compound & case & method & remark & result \\
\hline
SiO2 on Si0.75Ge0.25(001) strained to Si & Si dangling bond (backed by two Si and one Ge, a centre of the Pb family) near the interface, 0.9 Å into the Si0.75Ge0.25 from interface 1, total charge 0, reaction: Si-H + HF → Si-F + H2 & HSE06 + transition-state theory with a kT/h prefactor & one path at one site in one model; not checked against measurements & log10 of the zero-point-corrected forward rate per second (at 125 °C) -5.8; log10 of the zero-point-corrected forward rate per second (at 400 °C) 2.1 \\
near-interface C dangling bond backed by three Si, SiO$_{2}$ on the polar faces of 4H-SiC, model 3 & 0.8 Å into the 4H-SiC from interface 2, the C face, (000-1), of 4H-SiC against SiO2, total charge 0, reaction: C• + H2 → C-H + H & r²SCAN + transition-state theory with a kT/h prefactor & one path at one site in one model; the same calculation in HSE06 missed its lab check & log10 of the zero-point-corrected forward rate per second (at 125 °C) 6.4; log10 of the zero-point-corrected forward rate per second (at 400 °C) 9.3; log10 of the zero-point-corrected reverse rate per second (at 125 °C) 7.8; log10 of the zero-point-corrected reverse rate per second (at 400 °C) 10.1 \\
Si dangling bond bonded to two O atoms and one Si atom near the interface between SiO$_{2}$ and Si(001) in model 2 & 0.9 Å into the amorphous SiO2 from interface 1, total charge 0, reaction: Si• + HCl → Si-Cl + H & LC-ωPBE + transition-state theory with a kT/h prefactor & one path at one site in one model; a route with other bond changes is lower; not checked against measurements & log10 of the zero-point-corrected forward rate per second (at 125 °C) 3.8; log10 of the zero-point-corrected forward rate per second (at 400 °C) 7.7; log10 of the zero-point-corrected reverse rate per second (at 125 °C) 2.7; log10 of the zero-point-corrected reverse rate per second (at 400 °C) 7.1 \\